Calculated properties

1. Ni$_6$In$_2$N(111) (space group Fm$\bar{3}$m), 4.3 Å thick layer: HSE density of electronic states g(E) within roughly 0.2 eV on either side of the Fermi level 0.519 states/eV per atom
2. ordered Hf$_{0.5}$Zr$_{0.5}$NbSn(100) (space group I4mm), 8.0 Å thick layer: HSE density of electronic states g(E) within roughly 0.2 eV on either side of the Fermi level 0.882 states/eV per atom
3. Pd$_3$Zn$_2$Al$_2$(10$\bar{1}$1) (space group R$\bar{3}$m), 10.8 Å thick layer: r²SCAN density of electronic states g(E) within roughly 0.2 eV on either side of the Fermi level 0.326 states/eV per atom
4. BaZnAl3, (100) film, about 13 Å thick, with Cd for the outermost Zn: GGA-PBEsol (remark: doubtful) density of electronic states g(E) within roughly 0.2 eV on either side of the Fermi level 0.438 states/eV per atom
5. Ti$_3$Ru$_2$(101) (space group P4/mmm), 6.0 Å thick layer: HSE density of electronic states g(E) within roughly 0.2 eV on either side of the Fermi level 0.532 states/eV per atom
6. Ge$_2$Si$_2$C(010) (space group Cm), 5.4 Å thick layer: r²SCAN density of electronic states g(E) within roughly 0.2 eV on either side of the Fermi level 0.399 states/eV per atom
7. MoRuAl (space group I4mm): BEEF-vdW density of electronic states g(E) within roughly 0.2 eV on either side of the Fermi level 0.527 states/eV per atom, avg. Fermi velocity v$_F$ 4.313 10⁵ m/s
8. Ti$_3$CN$_2$(001) (space group Cmcm), 8.5 Å thick layer: N12 density of electronic states g(E) within roughly 0.2 eV on either side of the Fermi level 0.337 states/eV per atom